ZnAgSr [P6̄2m]; r²SCAN; ρ 5.852 g/cm3; mean nearest-neighbor separation 2.963 Å; lattice parameter a 7.588 Å; cell parameter along the c axis 4.454 Å; average Zn-site bond length (12 nearest neighbors) 3.221 Å
Li₄HF₃ [Pm3̄m]; LDA; mean atomic volume 7.7 A^3/atom
Mo₃HfSe₂Te₆ [P3m1]; r2SCAN+rVV10; lattice parameter a 3.569 Å; cell parameter along the c axis 27.79 Å; ρ 7.528 g/cm3; mean nearest-neighbor separation 2.699 Å
AsTe [Fm-3m], +1.2% shear strain between [001] and [110]; r²SCAN; mean nearest-neighbor separation 2.952 Å; minimum first-shell distance around As 2.952 Å; d_max from As to its first coordination shell 2.952 Å
BiHfBa₂O₆ [P1̄], -2.4% biaxial strain parallel to (010); SG4; electronic density of states near the Fermi level (within about 0.2 eV) 0.243 states/eV per atom
Ti₅N₄ [R3̄m]; GGA-PBEsol; ΔE_f -1.78 eV/atom
NbSe₂Cl₂, sheet, uniaxial ΔL/L_0 = -2% along the in-plane direction orthogonal to a shortest lattice vector; HSE; lattice parameter a 6.437 Å; lattice parameter b 11.16 Å; mean nearest-neighbor separation 2.463 Å; thickness excluding van der Waals radii 4.349 Å; minimum first-shell distance around Nb 2.593 Å; d_max from Nb to its first coordination shell 2.896 Å
In5AlAs2P4 [P1]; r²SCAN; conduction-band effective mass 0.09 m_e